Calculated properties

A sheet of WMoTe4 was studied in GGA-PBEsol, where its ionization energy equals 4.85 eV.

SrAgOF (P4/nmm) (8 GPa) was studied in WC, where its volume equals 14.1 Å³/atom.